Simulation summary

* wurtzite AlN (P63mc), B on Al's site next to a vacancy of N, charge 0, spin 1/2, about Cs symmetry, nucleus: Al with 3 N at 1.89 to 1.90 Å, 3.36 Å from the atom with the most spin: hybrid DFT (HSE06) (remark: the isotropic part lacks core polarization) isotropic hyperfine parameter a for ²⁷Al 35.0 MHz, ²⁷Al dipolar hyperfine coupling b (A_∥ = a_iso + 2b) 4.58 MHz
* alpha-alumina, Al-site Tc (TcAl), charge +1, spin 3/2, about C3 symmetry, nucleus: Al with 6 O at 1.85 to 1.98 Å, 3.52 Å from the atom with the most spin, mean of 3 alike: r2SCAN on HSE06 geometries (remark: the isotropic part lacks core polarization) isotropic hyperfine parameter a for ²⁷Al 2.73 MHz, ²⁷Al dipolar hyperfine coupling b (A_∥ = a_iso + 2b) 0.62 MHz